DFT results

Y₂B₅ (space group P2₁/c), (001) facet, terminated by half a plane of Y, with B beneath / r2SCAN / average surface stress (f_xx + f_yy)/2 (positive in tension): 1.3 N/m
Pt₂Ga₃ (space group P3̄m1), (0001) facet, Ga-terminated, with Pt beneath / r2SCAN / average surface stress (f_xx + f_yy)/2 (positive in tension): 3.0 N/m
Tl₂CdGeTe₄ (space group I4̄2m), (100) facet, terminated by 2 Te, with Tl₂CdGe beneath / r2SCAN+rVV10 / average surface stress (f_xx + f_yy)/2 (positive in tension): 0.3 N/m
NiAs-type NiBi, (0001) facet, terminated by half a plane of Ni, with Bi beneath / r2SCAN / average surface stress (f_xx + f_yy)/2 (positive in tension): 1.7 N/m
Sc6Sn2C (space group Fm-3m), (110) surface, ending in half a plane of Sc over Sc2Sn2C / r2SCAN / average surface stress (f_xx + f_yy)/2 (positive in tension): 1.1 N/m
gillespite II (BaFeSi₄O₁₀), (001) facet, Ba-terminated, with 2 O beneath / r2SCAN+U / average surface stress (f_xx + f_yy)/2 (positive in tension): -1.5 N/m
LiSiB₆ (space group Cmce), (110) facet, B-terminated, with B and LiSiB₄ beneath / r2SCAN / average surface stress (f_xx + f_yy)/2 (positive in tension): 0.3 N/m
Ti₂Mo₂C₃ (space group C2/m), (311̄) facet, Ti₂Mo₂C₃-terminated, with Ti₂Mo₂C₃ beneath / r2SCAN / average surface stress (f_xx + f_yy)/2 (positive in tension): 2.9 N/m
La₂Y₃Pd₂ (space group C2/m), (001) facet, terminated by half a plane of Y, with La beneath / r2SCAN / average surface stress (f_xx + f_yy)/2 (positive in tension): 0.9 N/m
TlAlI₄ (space group P2₁/c), (001) facet, I-terminated, with I and TlAl beneath / r2SCAN+rVV10 / average surface stress (f_xx + f_yy)/2 (positive in tension): 0.0 N/m
Hg₂CdS₃ (space group Cmc2₁), (100) facet, HgS-terminated, with CdS beneath / r2SCAN+rVV10 / average surface stress (f_xx + f_yy)/2 (positive in tension): 0.2 N/m
HfCoGa (space group P-62m), (10-10) surface, ending in half a plane of HfCoGa over Ga / r2SCAN / average surface stress (f_xx + f_yy)/2 (positive in tension): 1.1 N/m
cotunnite-type CaH2 (space group Pnma), (101) surface, ending in CaH over H / r2SCAN / average surface stress (f_xx + f_yy)/2 (positive in tension): -0.2 N/m
Tl₂TiO₃ (space group Pnma), (101) facet, Tl-terminated, with Tl and O beneath / r2SCAN / average surface stress (f_xx + f_yy)/2 (positive in tension): 0.0 N/m
anti-Th3P4-type Pr₄Bi₃, (110) facet, terminated by half a plane of Pr, with Bi beneath / r2SCAN+rVV10 / average surface stress (f_xx + f_yy)/2 (positive in tension): 0.4 N/m
Ba₂P₂S₆ (space group P2₁/c), (011) facet, BaS-terminated, with S beneath / r2SCAN+rVV10 / average surface stress (f_xx + f_yy)/2 (positive in tension): 0.3 N/m